DFT results

w-aluminum nitride, osmium incorporated on the aluminum sublattice, charge -2, spin 3/2, about C3v symmetry, nucleus: N with 4 Al at 1.87 to 1.91 Å, 3.51 Å from the atom with the most spin, mean of 6 alike; PBEsol on HSE06 geometries; isotropic hyperfine parameter A<sub>iso</sub> of ¹⁴N 1.57 MHz; axial part b of the ¹⁴N hyperfine interaction (A∥ = a<sub>iso</sub> + 2b) 0.28 MHz; ¹⁴N nuclear quadrupole coupling constant -0.10 MHz; Voronoi spin population of the atom 0.022 electrons
wurtzite GaN (space group P63mc), Li on Ga's site next to S on N's site, charge 0, spin 1/2, about Cs symmetry, nucleus: N with 3 Ga at 1.94 to 1.97 Å and 1 Li at 2.23 Å, with the most spin; PBEsol on HSE06 geometries; isotropic hyperfine parameter A<sub>iso</sub> of ¹⁴N 14.5 MHz; axial part b of the ¹⁴N hyperfine interaction (A∥ = a<sub>iso</sub> + 2b) 22.8 MHz; ¹⁴N nuclear quadrupole coupling constant 1.70 MHz; Voronoi spin population of the atom 0.494 electrons
hexagonal boron nitride, complex of a boron-on-nitrogen antisite and silicon incorporated on the boron sublattice, at the measured lattice, charge 0, spin 1/2, about Cs symmetry, nucleus: N with 3 B at 1.43 to 1.46 Å, 2.54 Å from the atom with the most spin, mean of 2 alike; DD-PBE0 on HSE06 geometries; isotropic hyperfine parameter A<sub>iso</sub> of ¹⁴N 1.81 MHz; axial part b of the ¹⁴N hyperfine interaction (A∥ = a<sub>iso</sub> + 2b) 1.32 MHz; Voronoi spin population of the atom 0.024 electrons
ordered Hf<sub>0.5</sub>Zr<sub>0.5</sub>O<sub>2</sub> (space group Pc, No. 7), complex of nitrogen incorporated on the oxygen sublattice and nitrogen incorporated on the oxygen sublattice, polar orthorhombic phase, Hf and Zr in alternate (001) planes, charge +3, spin 1/2, on the O site with 2 Hf and 1 Zr at a mean 2.11 Å and the O site with 2 Hf and 2 Zr at a mean 2.19 Å, about C1 symmetry, nucleus: N with 1 N at 1.17 Å, 2 Hf at 2.26 to 2.70 Å and 1 Zr at 2.42 Å, part of the defect and with the most spin; DFT-HSE06; isotropic hyperfine parameter A<sub>iso</sub> of ¹⁴N 9.32 MHz; axial part b of the ¹⁴N hyperfine interaction (A∥ = a<sub>iso</sub> + 2b) 25.1 MHz; ¹⁴N nuclear quadrupole coupling constant 3.67 MHz; η<sub>EFG</sub> 0.38; Voronoi spin population of the atom 0.465 electrons; integrated s spin density inside the atomic PAW sphere 0.009 electrons
bixbyite indium(III) oxide, complex of aluminum incorporated on the indium sublattice and nitrogen incorporated on the oxygen sublattice, charge 0, spin 1/2, on the In site with 6 O at a mean 2.18 Å, about C1 symmetry, nucleus: N with 1 Al at 2.01 Å and 3 In at 2.16 to 2.47 Å, part of the defect and with the most spin; r²SCAN on HSE06 geometries (remark: in a test radical the isotropic part was over 25% off the all-electron value); isotropic hyperfine parameter A<sub>iso</sub> of ¹⁴N 47.9 MHz; axial part b of the ¹⁴N hyperfine interaction (A∥ = a<sub>iso</sub> + 2b) 35.9 MHz
sinoite (disilicon dinitride oxide), manganese incorporated on the silicon sublattice, charge +1, spin 1, about C1 symmetry, nucleus: N with 1 Mn at 1.76 Å and 2 Si at 1.76 Å, 1.76 Å from the atom with the most spin, the lower in isotropic coupling's size of 2 such; DFT-HSE06; isotropic hyperfine parameter A<sub>iso</sub> of ¹⁴N -3.62 MHz; axial part b of the ¹⁴N hyperfine interaction (A∥ = a<sub>iso</sub> + 2b) -2.43 MHz; Voronoi spin population of the atom 0.029 electrons; integrated s spin density inside the atomic PAW sphere -0.003 electrons; PAW-sphere p spin population of the atom 0.007 electrons
beta-Si3N4 (space group P63/m), Hf on Si's site next to interstitial O, charge -1, spin 1/2, about C1 symmetry, nucleus: N with 2 Si at 1.70 to 1.78 Å and 1 Hf at 2.08 Å, 2.06 Å from the atom with the most spin; DFT-HSE06 (remark: this charge is never the stable one); isotropic hyperfine parameter A<sub>iso</sub> of ¹⁴N 14.8 MHz; axial part b of the ¹⁴N hyperfine interaction (A∥ = a<sub>iso</sub> + 2b) 25.7 MHz; ¹⁴N nuclear quadrupole coupling constant 1.88 MHz; η<sub>EFG</sub> 0.79; Voronoi spin population of the atom 0.466 electrons; integrated s spin density inside the atomic PAW sphere 0.012 electrons
diamond-cubic Ge (space group Fd-3m), In on Ge's site next to N on Ge's site, at the measured lattice, charge -1, spin 1/2, about C3v symmetry, nucleus: N with 3 Ge at 2.05 to 2.06 Å and 1 In at 2.32 Å, part of the defect, 2.05 Å from the atom with the most spin; r²SCAN on HSE06 geometries (remark: the cell is far too small for this state; sensitive to the k-mesh; in a test radical the isotropic part was over 25% off the all-electron value); isotropic hyperfine parameter A<sub>iso</sub> of ¹⁴N 133 MHz; axial part b of the ¹⁴N hyperfine interaction (A∥ = a<sub>iso</sub> + 2b) 0.74 MHz
zincite (zinc oxide), complex of nitrogen incorporated on the oxygen sublattice and sodium incorporated on the zinc sublattice, charge +2, spin 1, about C1 symmetry, nucleus: N with 1 O at 1.25 Å, 2 Zn at 2.08 to 2.10 Å and 1 Na at 2.77 Å, part of the defect and with the most spin; DD-PBE0 on HSE06 geometries; isotropic hyperfine parameter A<sub>iso</sub> of ¹⁴N 18.4 MHz; axial part b of the ¹⁴N hyperfine interaction (A∥ = a<sub>iso</sub> + 2b) -16.7 MHz; ¹⁴N nuclear quadrupole coupling constant 1.92 MHz; Voronoi spin population of the atom 1.157 electrons
rock salt magnesium oxide, complex of lithium incorporated on the magnesium sublattice and nitrogen incorporated on the oxygen sublattice, charge -1, spin 1/2, about C4v symmetry, nucleus: N with 5 Mg at 2.10 to 2.14 Å and 1 Li at 2.23 Å, part of the defect and with the most spin; DFT-HSE06; isotropic hyperfine parameter A<sub>iso</sub> of ¹⁴N 14.2 MHz; axial part b of the ¹⁴N hyperfine interaction (A∥ = a<sub>iso</sub> + 2b) 36.3 MHz; ¹⁴N nuclear quadrupole coupling constant 6.99 MHz; η<sub>EFG</sub> 0.00; Voronoi spin population of the atom 0.802 electrons; integrated s spin density inside the atomic PAW sphere 0.016 electrons